Simulation summary

Task: estimate the HSE06 result for Zr3As2 (Pnma) (remark: doubtful: it includes the strain energy of another functional's geometry).
Answer: formation energy per atom -1.24 eV atom⁻¹

Task: estimate the r2SCAN result for Co4CuSe8 (F-43m).
Answer: formation energy per atom -0.33 eV atom⁻¹

Task: estimate the MS-PBEl result for HfSeTe (F-43m) (remark: doubtful: it includes the strain energy of another functional's geometry).
Answer: formation energy per atom -1.04 eV atom⁻¹

Task: estimate the r2SCAN result for FeCo3 (R-3m).
Answer: formation energy per atom -0.01 eV atom⁻¹

Q: What does r2SCAN give for NbRuPt2 (P4/mmm)?
A: The formation energy per atom is -0.58 eV atom⁻¹.

Q: What does PBEsol give for Ti4NiBi2 (I4/mcm)?
A: The formation energy per atom is -0.34 eV atom⁻¹.

Task: estimate the HSE06 result for Sr2AgGa (Amm2) (remark: doubtful: it includes the strain energy of another functional's geometry).
Answer: formation energy per atom -0.29 eV atom⁻¹

Task: estimate the PET-OMat-S (machine-learned potential) result for LuPdAu3 (Cm).
Answer: formation energy per atom -0.67 eV atom⁻¹

Q: What does PBEsol give for Ta2AgAl3 (P63/mmc)?
A: The formation energy per atom is -0.24 eV atom⁻¹.

Task: estimate the r2SCAN result for AgAu3Sb (C2/c).
Answer: formation energy per atom 0.05 eV atom⁻¹

Task: estimate the HSE06 result for Ni4In6BiSb (Amm2) (remark: doubtful: it includes the strain energy of another functional's geometry).
Answer: formation energy per atom -0.15 eV atom⁻¹

Q: What does LDA give for HAlTeO5 (C2/c) (remark: doubtful: it includes the strain energy of another functional's geometry)?
A: The formation energy per atom is -1.80 eV atom⁻¹.

Q: What does PET-OMAD-S (machine-learned potential) give for Ta5WAs6 (Amm2)?
A: The formation energy per atom is -0.44 eV atom⁻¹.

Q: What does HSE06 give for Zn2Al7 (P-31m) (remark: doubtful: it includes the strain energy of another functional's geometry)?
A: The formation energy per atom is 0.03 eV atom⁻¹.

Task: estimate the PET-MAD-S 1.6 (machine-learned potential) result for ScSeS (C2/m).
Answer: formation energy per atom -1.73 eV atom⁻¹

Q: What does PBEsol give for Ta3WC3 (R3m)?
A: The formation energy per atom is -0.43 eV atom⁻¹.